hexagonal yttrium niobium selenide (YNb₄Se₈) [P6₃/mmc, hexagonal]; r2SCAN+rVV10 (remark: the magnetic order is undecided); maximum magnetic moment on an individual atom: 0.10 μ_B; magnetic polarization J: 0.02 T; absolute value of the spin polarization at EF: 22 %; energy change from FM to the most stable non-FM ordering: 2 meV per magnetic atom
cubic cerium nickel antimonide (Ce₄NiSb₄) [P4̄3m, cubic]; r²SCAN (remark: the magnetic order is undecided); maximum magnetic moment on an individual atom: 0.96 μ_B; magnetic polarization J: 0.16 T; absolute value of the spin polarization at EF: 83 %; energy change from FM to the most stable non-FM ordering: 0.0 meV per magnetic atom
LiCoAl2 [Fm-3m]; r²SCAN; maximum magnetic moment on an individual atom: 0.46 μ_B; magnetic polarization J: 0.00 T; absolute value of the spin polarization at EF: 0.00 %; energy change from FM to the most stable non-FM ordering: -6 meV per magnetic atom
triclinic GdLaLi₃Nb₁₉O₃₂ [P1, triclinic]; r²SCAN (remark: the magnetic order is undecided); maximum magnetic moment on an individual atom: 6.77 μ_B; magnetic polarization J: 0.11 T; energy change from FM to the most stable non-FM ordering: 0.0 meV per magnetic atom
monoclinic lead indium ruthenium oxide (Pb₃InRu₄O₁₄) [C2, monoclinic]; r²SCAN; maximum magnetic moment on an individual atom: 1.02 μ_B; magnetic polarization J: 0.00 T; absolute value of the spin polarization at EF: 0.00 %
orthorhombic CuGeO₄Zn [Imma, orthorhombic]; HSE06 (remark: the magnetic order is undecided); maximum magnetic moment on an individual atom: 0.75 μ_B; magnetic polarization J: 0.16 T; energy change from FM to the most stable non-FM ordering: -1 meV per magnetic atom
monoclinic barium iridium oxide (Ba₃IrO₆) [P2₁/c, monoclinic]; r2SCAN+rVV10; maximum magnetic moment on an individual atom: 1.18 μ_B; magnetic polarization J: 0.00 T; energy change from FM to the most stable non-FM ordering: -27 meV per magnetic atom
orthorhombic Ni-Pt compound Ni₂Pt [Cmcm, orthorhombic]; r²SCAN; maximum magnetic moment on an individual atom: 0.92 μ_B; magnetic polarization J: 0.63 T; absolute value of the spin polarization at EF: 77 %; energy change from FM to the most stable non-FM ordering: 43 meV per magnetic atom
tetragonal hafnium cobalt boride (HfCo₄B₄) [I4₁/acd, tetragonal]; r²SCAN (remark: the magnetic order is undecided); maximum magnetic moment on an individual atom: 0.74 μ_B; magnetic polarization J: 0.00 T; absolute value of the spin polarization at EF: 0.00 %; energy change from FM to the most stable non-FM ordering: -1 meV per magnetic atom
triclinic Fe₁₅GdInO₄₈Si₁₅ [P1, triclinic]; r2SCAN+U (remark: the magnetic order is undecided); maximum magnetic moment on an individual atom: 6.80 μ_B; magnetic polarization J: 0.06 T; energy change from FM to the most stable non-FM ordering: -1 meV per magnetic atom
AcCoO3 [Imma]; r2SCAN+U; maximum magnetic moment on an individual atom: 2.03 μ_B; magnetic polarization J: 0.39 T; absolute value of the spin polarization at EF: 100 %; energy change from FM to the most stable non-FM ordering: 112 meV per magnetic atom
triclinic AsMo₇O₄₈Si₁₆ [P1, triclinic]; HSE06 (remark: the magnetic order is undecided); maximum magnetic moment on an individual atom: 1.00 μ_B; magnetic polarization J: 0.01 T; energy change from FM to the most stable non-FM ordering: -14 meV per magnetic atom
trigonal lanthanum gallium telluride (La₆GaTe₅) [P3̄m1, trigonal]; r2SCAN+D4 (remark: the magnetic order is undecided); maximum magnetic moment on an individual atom: 0.25 μ_B; magnetic polarization J: 0.00 T; absolute value of the spin polarization at EF: 0.00 %; energy change from FM to the most stable non-FM ordering: -3 meV per magnetic atom
tetragonal cobalt gallium antimonide (Co₉Ga₈Sb₂) [I4/mmm, tetragonal]; r²SCAN (remark: the magnetic order is undecided); maximum magnetic moment on an individual atom: 0.97 μ_B; magnetic polarization J: 0.05 T; absolute value of the spin polarization at EF: 13 %; energy change from FM to the most stable non-FM ordering: -34 meV per magnetic atom
orthorhombic potassium molybdenum oxide (K₇Mo₃O₁₃) [Cmc2₁, orthorhombic]; r2SCAN+U (remark: the magnetic order is undecided); maximum magnetic moment on an individual atom: 0.94 μ_B; magnetic polarization J: 0.02 T; energy change from FM to the most stable non-FM ordering: 0.0 meV per magnetic atom
monoclinic BF₅Ni [C2/c, monoclinic]; r2SCAN+U+rVV10; maximum magnetic moment on an individual atom: 1.73 μ_B; magnetic polarization J: 0.00 T; energy change from FM to the most stable non-FM ordering: -6 meV per magnetic atom